Cs₂RbScBi₂ (No. 72) | r²SCAN+rVV10 shifted to the HSE06 gap | index of refraction along a at a wavelength of 589 nm: 3.75 | RI at 589 nm (along b): 3.74 | refractive index n_c at 589 nm: 3.21
Sr₂InGaO₅ (No. 36) | r2SCAN meta-GGA | absolute value of the nuclear quadrupole coupling constant of gallium: 13.2 MHz | highest ν_NQR(Ga): 7.11 MHz
Na₂CrIr₂S₆ (No. 12) | HSE06 hybrid DFT | calculated energy gap: 0.07 eV
Rh₇Bi (No. 225) | r2SCAN meta-GGA | orbital-resolved DOS at E_F for Rh 4d (eV⁻¹ per Rh atom): 1.12 | orbital-resolved DOS at E_F for Bi 6s (eV⁻¹ per Bi atom): 0.11 | orbital-resolved DOS at E_F for Bi 6p (eV⁻¹ per Bi atom): 0.056
FrRbAu₂ (No. 38) | r2SCAN meta-GGA | enthalpy of formation: -0.31 eV atom⁻¹
NiO2 (P63mc) | r²SCAN with spin–orbit coupling | hole-band spin splitting: 1 meV | conduction-band spin splitting: 1 meV
K₃HgF₆ (No. 14) | r²SCAN shifted to the HSE06 gap | RI at 589 nm (along b): 1.52 | refractive index at 589 nm normal to the bc plane: 1.60 | refractive index n_c at 589 nm: 1.67
parageorgbokiite (Cu₅O₂(SeO₃)₂Cl₂) | r2SCAN meta-GGA | electron band mass: 11.00 mₑ